Simulation summary

* Ru(0001) with 1.0 F per nm² on its terrace, etch step *RuF4 + *F → RuF5(g) (the Ru is an adatom, and takes F from the terrace), 1.01 nm² cell: RPBE//r2SCAN+rVV10 (remark: not checked against measurements; other bonds change too) reverse barrier (from the adsorbed products) 0.85 eV
* titanium aluminide (TiAl) in No. 123, interstitial P (P_i) diffusion, along the [001] axis of most rapid transport, exposed to PH3 and H2 at 1 bar each, treated as a dilute solid solution with no compound precipitation: r2SCAN+rVV10 + harmonic transition-state theory on rescaled r2SCAN geometries and vibrations (remark: not checked against measurements; run without spin, though r2SCAN would give the crystal moments) log10 of the permeability in atoms/(m s) (100 °C) -9.5, log10 of the permeability in atoms/(m s) (400 °C) 5.3, log10 of the permeability in atoms/(m s) (800 °C) 12.2
* gaseous C5Me5⁺, triplet, cation of: pentamethylcyclopentadienyl radical: ωB97X-D3(BJ) Hirshfeld charge on each CH3 group 0.14 e, Hirshfeld charge on each C atom that bears no H 0.06 e, Hirshfeld spin population on each CH3 group 0.07, Hirshfeld spin population on each C atom that bears no H 0.33
* β-gallium oxide in No. 12, defect pair of a C substitutional on O and a C substitutional on O, most stable geometry for each charge state: r2SCAN (remark: not checked against measurements) relaxation volume (charge +2, Fermi level at the valence band top) 8.3 Å³, relaxation volume (charge +2, Fermi level at the conduction band bottom) 22.7 Å³, slope of the formation energy with tensile biaxial strain in the (001) plane (charge +2, Fermi level at the valence band top) -53 meV/%, slope of the formation energy with tensile strain under uniaxial stress along [100] (charge +2, Fermi level at the valence band top) 57 meV/%